We ran r²SCAN+rVV10 on a shorted capacitor of wurtzite AlN (0001) between V-ended VN(111) electrodes (8 cation planes thick, rock-salt VN strained to fit the film, abrupt single-domain model) (remark: not checked against measurements; the electrode is strained by up to 5.6%; an electrode reconstructed) and found that its ratio of the out-of-plane polarization in the middle of the film to that of the bulk is 102 %.